{"compound": "ordered AgBSe0.5S1.5(001)", "space_group": "C2", "system": "top layer Ag, then Se, from the bulk band edges", "method": "r²SCAN", "electron affinity [eV]": 2.84}
{"compound": "ZnSiAsP", "space_group": "I212121", "system": "(001) surface, ending in half a plane of As over ZnSi, from the bulk band edges", "method": "r²SCAN", "electron affinity [eV]": 4.20}
{"compound": "CsTmSiS4", "space_group": "P212121", "system": "(010) surface, ending in half a plane of S over S, from the bulk band edges", "method": "HSE06", "remark": "4f levels left out", "electron affinity [eV]": 2.63}
{"compound": "RhZnF6(10-11)", "space_group": "R-3", "system": "top layer a half-occupied layer of Zn, then F, from the bulk band edges", "method": "r²SCAN", "electron affinity [eV]": 7.78}
{"compound": "HgCdS2", "space_group": "R3m", "system": "(01-18) surface, ending in HgS (out of HgCdS2) over HgCdS2, from the bulk band edges", "method": "r2SCAN+rVV10", "electron affinity [eV]": 5.60}
{"compound": "RuScCa2O6(10-1)", "space_group": "P2_1/c", "system": "top layer O, then O and O, from the bulk band edges", "method": "HSE06", "electron affinity [eV]": 4.18}
{"compound": "beta-BaP2O6(010)", "system": "top layer O, then P and 2 O, from the bulk band edges", "method": "r²SCAN", "electron affinity [eV]": 2.77}
{"compound": "chalcopyrite AlCuSe2(101)", "system": "top layer Cu, then Se and Cu, from the bulk band edges", "method": "HSE06", "electron affinity [eV]": 3.51}
{"compound": "NbCu3Te3Se(10-11)", "space_group": "R3m", "system": "top layer a half-occupied layer of Cu, then 2 Te, from the bulk band edges", "method": "HSE06", "electron affinity [eV]": 3.10}
{"compound": "RbCON4H(001)", "space_group": "P-1", "system": "top layer 2 N, then RbN, from the bulk band edges", "method": "r²SCAN", "electron affinity [eV]": 1.06}
{"compound": "vacancy-ordered double perovskite PtCs2Cl6(110)", "system": "top layer 2 Cl, then Cs2PtCl2, from the bulk band edges", "method": "HSE06", "electron affinity [eV]": 4.75}
{"compound": "CoNiCaF6(100)", "space_group": "P4_2nm", "system": "top layer 2 F, then F, from the bulk band edges", "method": "HSE06", "electron affinity [eV]": 2.96}
{"compound": "Al2Sr5As6(110)", "space_group": "Pbam", "system": "top layer Al, then As, from the bulk band edges", "method": "HSE06", "electron affinity [eV]": 3.69}
{"compound": "Pt2PdCaO6(131)", "space_group": "Cmmm", "system": "top layer O, then CaPtO2, from the bulk band edges", "method": "HSE06", "electron affinity [eV]": 4.50}
{"compound": "orthorhombic SrH2(101)", "system": "top layer SrH, then H, from the bulk band edges", "method": "HSE06", "electron affinity [eV]": 0.55}
{"compound": "MoO3(10-1)", "space_group": "Pc", "system": "top layer a half-occupied layer of O, then 2 O and Mo2O, from the bulk band edges", "method": "r²SCAN", "electron affinity [eV]": 6.54, "measured": "MoO3 (Pnma): electron affinity 6.4 eV"}